DFT results

According to r2SCAN+rVV10, PaNaKTe3 (P2_1/m) has a magnitude of the Pa spin magnetic moment with spin-orbit coupling of 0.94 μ_B.
At the r2SCAN level, La5SrF17 (Cm) shows an average Sr Bader charge of 1.74 e, an average La Bader charge of 2.40 e and an average F Bader charge of -0.81 e.